At the HSE06 with r²SCAN's spin-orbit shift level, WSi2N4 on MoSe2 shows a calculated energy gap of MoSe2 of 1.79 eV and a calculated energy gap of WSi2N4 of 2.73 eV.
According to r²SCAN+rVV10, Pa-3 MgSe2(110) on P42/nmc Zn3P2(100) has a separation work of 0.969 J/m2, a shortest interatomic distance across the interface of 2.32 Å and an interface dipole potential step ΔV of 0.0351 eV.
At the DFT-r2SCAN level, PbSb2O6-type SrSb2O6 shows a W_adh with Ag(001) (DFT, r²SCAN) of 0.19 J/m2, a specific interfacial energy in contact with silver (001) using the r2SCAN functional of 1.74 J/m2 and a r2SCAN wetting ratio with Ag(001) of 0.09.
At the DFT-r2SCAN level, Pt6Cu5Ge [Cmmm] shows a magnetic moment per atom of 0.00 μB/atom.
At the r²SCAN+rVV10 level, P42/mnm MgF2(110)/I4/mmm XeF2(101), coincidence cell 3 shows a separation work of 0.400 J/m2, a shortest interatomic distance across the interface of 2.06 Å and an interface dipole potential step ΔV of 0.974 eV.
At the r²SCAN+rVV10 level, I4/mmm La2BiO2(101)/P63/mmc Zr(10-11), coincidence cell 2 shows a separation work of 2.44 J/m2, a shortest interatomic distance across the interface of 2.07 Å and a ΔΦ (La2BiO2 relative to Zr) of -0.597 eV.
At the r²SCAN+rVV10 level, F-43m CdTe(111)B on Fm-3m Li2O(111) shows a separation work of 0.532 J/m2, a shortest interatomic distance across the interface of 2.14 Å and an interface dipole potential step ΔV of 1.06 eV.
According to r²SCAN+rVV10 with HSE06 band edges, I41/a ZrGeO4(001) contacted by Fm-3m Au(111) (remark: this method failed a lab check: a barrier's change between two metals on one substrate) has a Schottky barrier to the conduction band of 1.86 eV and a Schottky barrier to the valence band of 3.97 eV.
According to r²SCAN+rVV10, R-3 TiNb3O6(11-20)/Fd-3m Si(111), coincidence cell 2 has a shortest interatomic distance across the interface of 1.69 Å.
At the r²SCAN+rVV10 level, Pnma Ni2Si(100)/Im-3m W(111), coincidence cell 4 shows a separation work of 5.49 J/m2, a shortest interatomic distance across the interface of 2.39 Å and a ΔΦ (Ni2Si relative to W) of 0.345 eV.
At the r²SCAN+rVV10 level, P63/mmc Mg(10-10)/P21/m Zn3Mo2O9(001) shows a shortest interatomic distance across the interface of 1.90 Å and an interface dipole potential step ΔV of -0.623 eV.
At the r²SCAN+rVV10 with HSE06 band edges level, the P42/mnm NiF2(110)/R-3m CuInO2(01-12) heterointerface shows a VBO (NiF2 relative to CuInO2) of -2.63 eV and a CBO (NiF2 relative to CuInO2) of 1.68 eV.